MACE-MPA-0 (machine-learned potential) gives K$_{8}$Au$_{4}$P$_{2}$BiSb in Imm2 a G$_{VRH}$ of 6.66 GPa, an aggregate Young's modulus Y (VRH) of 18.08 GPa, an ω$_{max}$(Γ) of the simulation cell of 291.3 cm^-1, an enthalpy of mixing ΔH$_{mix}$ from the Amm2 end members K$_{4}$Au$_{2}$PBi and K$_{4}$Au$_{2}$PSb of 0.301 meV atom⁻¹, a ν$_{VRH}$ of 0.357 and a v$_{L}$ (polycrystal) of 2.518 km/s. r2SCAN predicts that As substituting for Ge (site 3 of 3) in Si6Ge5Sn in P-4m2 (1 in 20) has an a of 3.981 angstrom, a c lattice constant of 16.81 angstrom, an avg. dopant–NN distance (4 neighbors) of 2.547 angstrom and a relative change in volume per atom of 0.025 %.